Computed values

Formula, System, Functional, Bader charge of the reacting Co atom at the transition state [e], Bader charge of the reacting C atom at the transition state [e], Bader charge of the reacting O atom at the transition state [e]
Co(0001) (clean surface), "reaction C2H5O* → C2H5* + O* at a full inhibitor layer of ethanol (bound by EtOH → C2H5O* + ½ H2; 5.4 per nm²), slab cell with a surface area of 1.47 nm²", r2SCAN+rVV10, 0.23, 0.01, -0.99